{"compound": "diamond cubic Si", "space_group": "Fd-3m", "system": "C on Si's site next to interstitial H, charge 0, spin 1/2, about C3v symmetry, nucleus: Si with 4 Si at 2.35 to 2.37 Å, 3.86 Å from the atom with the most spin, mean of 6 alike", "method": "DFT-HSE06", "remark": "the isotropic part lacks core polarization", "smallest-magnitude principal value of the ²⁹Si hyperfine tensor [MHz]": -6.78, "median-magnitude eigenvalue of A(²⁹Si) [MHz]": -7.09, "largest-magnitude principal value of the ²⁹Si hyperfine tensor [MHz]": -8.73}
{"compound": "4H-SiC", "space_group": "P63mc", "system": "F on C's site next to interstitial F, 4H polytype, charge +1, spin 1/2, on the quasi-cubic site of C, about C1 symmetry, nucleus: Si with 4 C at 1.89 to 1.91 Å, 3.26 Å from the atom with the most spin", "method": "DFT-HSE06", "remark": "probably depends on the cell's size; the isotropic part lacks core polarization", "smallest-magnitude principal value of the ²⁹Si hyperfine tensor [MHz]": -131, "median-magnitude eigenvalue of A(²⁹Si) [MHz]": -131, "largest-magnitude principal value of the ²⁹Si hyperfine tensor [MHz]": -132}
{"compound": "β-Si3N4", "space_group": "P63/m", "system": "P on N's site, charge +1, spin 1/2, on the N site with 3 Si at a mean 1.73 Å, about C3h symmetry, nucleus: Si with 3 N at 1.70 to 1.71 Å and 1 P at 2.12 Å, 2.12 Å from the atom with the most spin, mean of 3 alike", "method": "DFT-HSE06", "remark": "this charge is never the stable one; the isotropic part lacks core polarization", "smallest-magnitude principal value of the ²⁹Si hyperfine tensor [MHz]": 19.0, "median-magnitude eigenvalue of A(²⁹Si) [MHz]": 19.9, "largest-magnitude principal value of the ²⁹Si hyperfine tensor [MHz]": 22.9}
{"compound": "alpha-quartz O₂Si", "system": "Zn replacing Si (Zn_Si), charge -1, spin 1/2, about C2 symmetry, nucleus: Si with 4 O at 1.60 to 1.61 Å, 4.1 Å from the atom with the most spin, mean of 2 alike", "method": "DFT-HSE06", "remark": "the isotropic part lacks core polarization", "smallest-magnitude principal value of the ²⁹Si hyperfine tensor [MHz]": -0.54, "median-magnitude eigenvalue of A(²⁹Si) [MHz]": -0.56, "largest-magnitude principal value of the ²⁹Si hyperfine tensor [MHz]": -1.28}